With DFT (PBE), we obtain for a slab model of the (110) surface of NiFe (t_film ≈ 9 Å, surface ∥ parent {100}_cubic, outermost Fe → Ru) a mean distance to the nearest neighbour of 2.494 Å, a height between the outermost atoms of 7.354 Å and a distance from a replaced site to the nearest atom of the rest of the film of 2.527 Å.